Simulation summary

With rev-vdW-DF2, we obtain for the surface reaction MoF₆_ads → MoF₅_ads + F_ads on Mo(110) with 14.3 × 10¹⁴ cm⁻² of preadsorbed Al (slab area 1.12 × 10⁻¹⁴ cm² per cell) (remark: the saddle is mainly another motion than the bond's breaking) a Mo-F distance in the transition state (breaking bond) of 2.18 Å, a magnitude of the transition state's imaginary frequency (rigid slab) of 25 cm-1, a net Bader charge on the adsorbate in the transition state of -2.20 e and a zero-point correction to the forward barrier of 0.02 eV.